Compound  Symmetry  Method  Result
rhombohedral Sc3Te8Tl3Zr  R-3m  r²SCAN+rVV10  number of 6s electrons per thallium atom in filled states 1.9; VBM-referenced center of mass of the occupied Tl 6s partial DOS -5.59 eV; number of 6p electrons per thallium atom in filled states 1.1; number of 3d electrons per scandium atom in filled states 1.7; VBM-referenced center of mass of the occupied Sc 3d partial DOS -2.79 eV; number of 4d electrons per zirconium atom in filled states 2.7
orthorhombic RhYZr2  Immm  r2SCAN  number of 4d electrons per yttrium atom in filled states 2.1; yttrium 4d band centre (filled states only, Fermi level at zero) -2.03 eV; number of 4d electrons per zirconium atom in filled states 3.0; zirconium 4d band centre (filled states only, Fermi level at zero) -1.77 eV; number of 4d electrons per rhodium atom in filled states 8.3; rhodium 4d band centre (filled states only, Fermi level at zero) -3.06 eV
rhombohedral GdILi2O6  R-3  r2SCAN  number of 5d electrons per gadolinium atom in filled states 1.1; VBM-referenced center of mass of the occupied Gd 5d partial DOS -2.92 eV; number of 4f electrons per gadolinium atom in filled states 7.1; VBM-referenced center of mass of the occupied Gd 4f partial DOS -2.29 eV; number of 5p electrons per iodine atom in filled states 1.4; VBM-referenced center of mass of the occupied I 5p partial DOS -5.82 eV
triclinic C3H9IN6O  P-1  r²SCAN+rVV10  number of 2p electrons per carbon atom in filled states 1.8; VBM-referenced center of mass of the occupied C 2p partial DOS -6.93 eV; number of 1s electrons per hydrogen atom in filled states 0.4; VBM-referenced center of mass of the occupied H 1s partial DOS -7.84 eV; number of 2p electrons per oxygen atom in filled states 5.0; VBM-referenced center of mass of the occupied O 2p partial DOS -4.58 eV
rhombohedral Co2CuGaSc4  R-3m  r2SCAN  number of 4s electrons per gallium atom in filled states 1.3; gallium 4s band centre (filled states only, Fermi level at zero) -6.68 eV; number of 4p electrons per gallium atom in filled states 2.9; gallium 4p band centre (filled states only, Fermi level at zero) -2.21 eV
LaYPTe  R3m  r²SCAN+rVV10  number of 5d electrons per lanthanum atom in filled states 2.1; number of 4f electrons per lanthanum atom in filled states 0.2; lanthanum 4f band centre (filled states only, Fermi level at zero) -2.34 eV; number of 4d electrons per yttrium atom in filled states 2.0; number of 3p electrons per phosphorus atom in filled states 3.8; phosphorus 3p band centre (filled states only, Fermi level at zero) -2.82 eV
Sc6P2Se3S  C2/m  r2SCAN  number of 3p electrons per sulfur atom in filled states 4.8; sulfur 3p band centre (filled states only, Fermi level at zero) -5.63 eV
monoclinic BH6N2Na  P21/c  r2SCAN  number of 2p electrons per boron atom in filled states 2.4; VBM-referenced center of mass of the occupied B 2p partial DOS -2.84 eV; number of 2p electrons per nitrogen atom in filled states 3.8; VBM-referenced center of mass of the occupied N 2p partial DOS -4.16 eV; number of 1s electrons per hydrogen atom in filled states 0.8; VBM-referenced center of mass of the occupied H 1s partial DOS -4.12 eV
monoclinic Ce2Cl4S  C2/c  r²SCAN+U  number of 5d electrons per cerium atom in filled states 1.6; number of 4f electrons per cerium atom in filled states 1.2; VBM-referenced center of mass of the occupied Ce 4f partial DOS -0.21 eV; number of 3p electrons per sulfur atom in filled states 4.6; VBM-referenced center of mass of the occupied S 3p partial DOS -1.75 eV; number of 3p electrons per chlorine atom in filled states 5.4
SnGe(PO4)2  C2/m  r2SCAN  number of 4p electrons per germanium atom in filled states 1.0; VBM-referenced center of mass of the occupied Ge 4p partial DOS -7.18 eV; number of 3p electrons per phosphorus atom in filled states 1.1; VBM-referenced center of mass of the occupied P 3p partial DOS -5.76 eV; number of 2p electrons per oxygen atom in filled states 5.0; VBM-referenced center of mass of the occupied O 2p partial DOS -3.47 eV
Rb2TlCdBr6  P21/c  r²SCAN+rVV10  number of 4p electrons per rubidium atom in filled states 6.0; rubidium 4p band centre (filled states only, Fermi level at zero) -10.28 eV; number of 6s electrons per thallium atom in filled states 1.6; thallium 6s band centre (filled states only, Fermi level at zero) -4.88 eV; number of 6p electrons per thallium atom in filled states 1.2; number of 4d electrons per cadmium atom in filled states 10
monoclinic La3O24Y13  C2  r2SCAN  number of 2p electrons per oxygen atom in filled states 4.9; VBM-referenced center of mass of the occupied O 2p partial DOS -1.43 eV